HISS run on SrPtTeO6 [P312] (remark: doubtful) finished: reciprocal of the direction-averaged inverse hole effective mass = 3.496 m_0
GGA-PBEsol run on ordered AlP0.5Sb0.5 [I-42d], germanium incorporated on the antimony sublattice, 1 in 10 finished: energy of substitution = 1.1 eV
DFT-LDA run on ordered BaSe0.2S0.6Te0.2 [Imm2] finished: calculated bandgap = 1.6 eV
r2SCAN meta-GGA run on NiLaGe2 [Cmcm], (001) surface, 4.2 Å film finished: work function = 3.8 eV
PBEsol+DMFT run on Ni8N [Fm-3m] finished: largest local d moment surviving at long times in the paramagnet = 0.575 μ_B, maximum instantaneous local moment of a d shell = 1.061 μ_B
HSE06+D3 run on SnInSe3 [P-31m], atomically thin sheet, 1 layer finished: calculated direct gap E_g,dir = 1.854 eV
r2SCAN meta-GGA run on Al7Ti6 [R-3m], neutral aluminum-on-titanium antisite (16-fold site), 52-atom cell, Ti-rich finished: formation enthalpy = 2.2 eV
r2SCAN meta-GGA run on RuLi4H6 [R-3c], neutral ruthenium-on-lithium antisite (8-fold site), 44-atom cell finished: net spin magnetic moment per cell = 1 μ_B, maximum site-projected spin moment = 0.500 μ_B
HSE06 hybrid DFT run on Sn2CsBr5 [I4/mcm] finished: formation energy from the elements = -1.2 eV/atom
DFT-LDA run on InGa3N2As2 [Pm], neutral Ga vacancy (site 1 of 3), 32-atom cell, from the pure elements (remark: doubtful: it includes the strain energy of another functional's geometry) finished: formation enthalpy = 1.9 eV
r²SCAN+SOC run on Sc3Pt4In [R-3m], (10-10) surface, 6.6 Å film finished: work function = 3.7 eV
GGA-PBEsol run on Nb8Ir [Fmmm] finished: N(E) within ~0.2 eV of E_F = 0.811 states/eV per atom, Voigt–Reuss–Hill shear modulus = 70.60 GPa, E_VRH = 190.1 GPa, polycrystalline Poisson's ratio ν (Hill average) = 0.346, isotropic aggregate V_P = 5.439 km/s, shear sound speed (polycrystalline) = 2.636 km/s
HSE06 hybrid DFT run on GaAg2SrS4 [I-42m], (100) surface, 10.1 Å film (remark: doubtful: it includes the strain energy of another functional's geometry) finished: E_surf = 0.4 J m-2
optPBE-vdW run on chalcopyrite GaAgS2 (remark: doubtful: it includes the strain energy of another functional's geometry) finished: formation energy from the elements = -0.6 eV/atom; vs expt.: formation enthalpy = -0.7846 eV/atom (298 K, EMF)
DFT-LDA run on AlGaNP [P-4m2], oxygen incorporated on the nitrogen sublattice, 1 in 8 finished: N(E) within ~0.4 eV of E_F = 0.069 states/eV per atom
GGA-PBEsol run on NiSrF4 [Cmc21], (010) surface, 21.5 Å film (remark: not the ground state) finished: maximum site-projected spin moment = 1.679 μ_B
optB86b-vdW run on Pd2YSi2, (100)-oriented film, about 8 Å thick, with Au for the outermost Pd (remark: doubtful) finished: N(E) within ~0.2 eV of E_F = 0.506 states/eV per atom
HSE06 hybrid DFT run on MoSe3 [Cmcm] finished: calculated bandgap = 0.0 eV
vdW-DF2 run on Co2Mn [Cmcm], (001) surface, 3.9 Å film finished: calculated bandgap = 0.0 eV
PET-OMAD-S (machine-learned potential) run on Rh4TiMg3 [R-3m] finished: lowest zone-centre optic mode frequency (negative when imaginary) = 116.8 cm⁻¹
r2SCAN meta-GGA run on YbBi2O4Br [P4/mmm], neutral O vacancy, 32-atom cell finished: mean radial displacement of the defect's first coordination shell (positive outward) = 0.187 Å, displacement d_max of the most displaced host atom = 0.234 Å
DFT-LDA run on CoTiSi4 [R-3m], nickel incorporated on the silicon sublattice (6-fold site), 1 in 16 finished: N(E) within ~0.4 eV of E_F = 0.457 states/eV per atom
GGA-PBEsol run on Co4Fe4Pd3PtNi4 [C2/m] finished: formation energy from the elements = 0.0 eV/atom
GGA-PBEsol run on RuV11 [Immm], (001) surface, 6.2 Å film finished: E_surf = 3.0 J m-2
r2SCAN meta-GGA run on CdF2 [P42/mnm] finished: calculated widest band gap in the vicinity of the Fermi level = 3.572 eV, calculated energy gap between occupied and unoccupied states = 3.572 eV; vs expt.: CdF2 (cubic fluorite, Fm-3m): band gap = 8.0 eV
HSE06 hybrid DFT run on SnAuPdSb, (11-20)-oriented film, about 8 Å thick, with Pb for the outermost Sn finished: work function = 4.4 eV
r²SCAN+D3(BJ)-ATM run on Cs2K2HgAs2 [R-3m], neutral As vacancy, 28-atom cell, from the pure elements finished: formation enthalpy = 2.3 eV
HSE06 hybrid DFT run on InZnNO [Pca21], (100) surface, 8.8 Å film finished: calculated bandgap = 1.5 eV
r2SCAN meta-GGA run on ZnCu2RuY4 [R-3m], (11-20) surface, 7.3 Å film finished: average nearest-neighbor distance = 2.841 Å, film thickness (nucleus to nucleus) = 5.055 Å, shortest interatomic contact = 2.739 Å
HISS run on MnS2O6F2 [P-3], atomically thin sheet, 3 layers finished: electron effective mass m* = 0.59 m_0
GGA-PBEsol run on Ni2MnSc2 [C2/m], platinum incorporated on the nickel sublattice, 1 in 12 finished: energy of substitution = -1.2 eV
GGA-PBEsol run on AgAuCaSr, (110)-oriented film, about 8 Å thick finished: N(E) within ~0.2 eV of E_F = 0.659 states/eV per atom